Calculated properties

HSE06+D3(BJ) gives niobium(IV) selenide (NbSe2) [P6_3mc, #186] a density of states within about 0.4 eV of the Fermi level of 0.613 states/eV per atom.
OFR2 predicts that SnBi3O7 [C2221] (remark: doubtful: the average over energy may be far from the value at the Fermi level itself, and can even change the other way) has a density of states within about 0.4 eV of the Fermi level of 0.296 states/eV per atom.
HSE06 predicts that Ta7Hf2C6 [P1, #1] has a density of states within about 0.4 eV of the Fermi level of 0.233 states/eV per atom.
r2SCAN-L gives Pd12V2AlTi [I4/mmm, #139] a density of states within about 0.4 eV of the Fermi level of 0.593 states/eV per atom and a largest spin moment on one atom of 1.265 μB.
HSE06 predicts that NiNb3O8 [Cm, #8] has a density of states within about 0.4 eV of the Fermi level of 0.109 states/eV per atom, a spin polarisation near the Fermi level of -0.06 % and a largest spin moment on one atom of 1.734 μB.
r2SCAN+rVV10 predicts that SnZrHf2Te6S2 [P2/m, #10] has a density of states within about 0.4 eV of the Fermi level of 0.240 states/eV per atom.
r²SCAN predicts that brownmillerite Fe2Sr2O5 [Pbcm, #57] (uniaxial strain ∥ [010]: +1.6%, transverse dimensions constant) has a density of states within about 0.4 eV of the Fermi level of 0.170 states/eV per atom, a spin polarisation near the Fermi level of -67.31 %, a largest spin moment on one atom of 3.817 μB, an energy relative to the unstrained cell of 1.745 meV/atom and a uniaxial stress, positive in tension of 2.247 GPa. When unstrained Fe2Sr2O5 (Pnma) is measured, the ordered moment is 4.5 μB (for Fe, 77 K).
vdW-DF-C09 gives AlCoGe [Pnma, #62] a density of states within about 0.4 eV of the Fermi level of 0.527 states/eV per atom.
PBEsol gives Sn6S2SeTe3 [Pmmm] (on the lattice of Pb6S2SeTe3) a density of states within about 0.4 eV of the Fermi level of 0.128 states/eV per atom.
BEEF-vdW predicts that Rh8HfIn3 [P3m1, #156] has a density of states within about 0.4 eV of the Fermi level of 0.954 states/eV per atom.
HSE06 gives In3Al3P2N3Sb [Pmm2, #25] (+1% equibiaxial strain in (100)) a density of states within about 0.4 eV of the Fermi level of 0.159 states/eV per atom.
r²SCAN predicts that Mn3Cd11 [C2/m] has a density of states within about 0.4 eV of the Fermi level of 0.424 states/eV per atom, a spin polarisation near the Fermi level of -31.79 % and a largest spin moment on one atom of 3.893 μB.